First-principles data

HSE06 band edges on the r2SCAN+rVV10 line-up run on tetragonal P4mm BaTiO₃(001) slab between two Ni-terminated NiAl(001) contacts held at the same potential, 17 cation planes thick, ending in BaO, CsCl-type NiAl strained to fit the film, abrupt single-domain model (remark: this method missed its lab check) finished: electron barrier (interface that the polarization points away from) = 1.06 eV, electron barrier (interface that the polarization points toward) = 0.83 eV, hole barrier (interface that the polarization points away from) = 2.27 eV, hole barrier (interface that the polarization points toward) = 2.50 eV
RPBE on r2SCAN+rVV10 geometries run on a shorted capacitor of wurtzite Zn0.67Mg0.33O (0001) between N-ended TiN(111) electrodes, 8 cation planes thick, ordered alloy with zigzag chains of the rarer cation, rock-salt TiN strained to fit the film, abrupt single-domain model (remark: the same calculation in HSE06 missed its lab check; the electrode is strained by up to 6.1%; an electrode reconstructed; a band edge is near the Fermi level in r2SCAN+rVV10, so carriers may spill into the film) finished: electron barrier (interface that the polarization points away from) = 0.15 eV, electron barrier (interface that the polarization points toward) = 0.88 eV, hole barrier (interface that the polarization points away from) = 1.67 eV, hole barrier (interface that the polarization points toward) = 0.94 eV
RPBE on r2SCAN+rVV10 geometries run on wurtzite-phase Al₀.₆₇Sc₀.₃₃N (0001) layer between two grounded Hf (0001) contacts, 8 cation planes thick, ordered alloy with zigzag chains of the rarer cation, hcp Hf strained to fit the film, single domain (remark: the same calculation in HSE06 missed its lab check; an interface reacted; a band edge is near the Fermi level in r2SCAN+rVV10, so carriers may spill into the film) finished: electron barrier (interface that the polarization points away from) = 0.06 eV, electron barrier (interface that the polarization points toward) = 0.76 eV, hole barrier (interface that the polarization points away from) = 2.79 eV, hole barrier (interface that the polarization points toward) = 2.09 eV
TASK on r2SCAN+rVV10 geometries run on short-circuited WSi₂(110)/wurtzite AlN(0001)/WSi₂(110) capacitor, 8 cation planes thick, tetragonal WSi2 strained to fit the film, abrupt single-domain model (remark: the same calculation in HSE06 missed its lab check; an electrode reconstructed) finished: electron barrier (interface that the polarization points away from) = 3.50 eV, electron barrier (interface that the polarization points toward) = 3.84 eV, hole barrier (interface that the polarization points away from) = 2.51 eV, hole barrier (interface that the polarization points toward) = 2.17 eV
TASK on r2SCAN+rVV10 geometries run on (001)-oriented SrRuO₃/P4mm-BaTiO₃/SrRuO₃ heterostructure with RuO₂-terminated electrodes under short-circuit boundary conditions, 17 cation planes thick, ending in BaO, cubic perovskite SrRuO3 strained to fit the film, abrupt single-domain model, with Pb in place of all the outermost cations at its top interface, polarized away from the top interface (remark: the same calculation in HSE06 missed its lab check; a band edge is near the Fermi level in r2SCAN+rVV10, so carriers may spill into the film) finished: electron barrier (interface that the polarization points away from) = 1.14 eV, electron barrier (interface that the polarization points toward) = 0.37 eV, hole barrier (interface that the polarization points away from) = 1.46 eV, hole barrier (interface that the polarization points toward) = 2.23 eV
RPBE on r2SCAN+rVV10 geometries run on a shorted capacitor of wurtzite AlN (0001) between Cr(110) electrodes, 8 cation planes thick, bcc Cr strained to fit the film, abrupt single-domain model (remark: the same calculation in HSE06 missed its lab check) finished: electron barrier (interface that the polarization points away from) = 1.79 eV, electron barrier (interface that the polarization points toward) = 2.56 eV, hole barrier (interface that the polarization points away from) = 2.57 eV, hole barrier (interface that the polarization points toward) = 1.80 eV
r2SCAN+rVV10 run on short-circuited CoSi₂(111)/ZrO₂(111)/CoSi₂(111) capacitor with a ferroelectric Pca2_1 film and Si-terminated electrodes, 6 cation planes thick, fluorite-type CoSi2 strained to fit the film, abrupt single-domain model, polarization counted from cubic fluorite (remark: the same calculation in HSE06 missed its lab check) finished: electron barrier (interface that the polarization points away from) = 1.36 eV, electron barrier (interface that the polarization points toward) = 1.44 eV, hole barrier (interface that the polarization points away from) = 3.06 eV, hole barrier (interface that the polarization points toward) = 2.98 eV
self-consistent HSE06 on r2SCAN+rVV10 geometries run on WN/o-Hf₀.₅Zr₀.₅O₂/WN stack in short circuit ((001)-oriented Pca2_1 film, W-terminated (0001) electrodes), 8 cation planes thick, ordered alloy, NiAs-type WN strained to fit the film, abrupt single-domain model, polarization counted from cubic fluorite (remark: the same calculation in HSE06 missed its lab check; the electrode is strained by up to 7.2%; a hybrid is unreliable in the metal) finished: electron barrier (interface that the polarization points away from) = 2.51 eV, electron barrier (interface that the polarization points toward) = 2.51 eV, hole barrier (interface that the polarization points away from) = 3.27 eV, hole barrier (interface that the polarization points toward) = 3.28 eV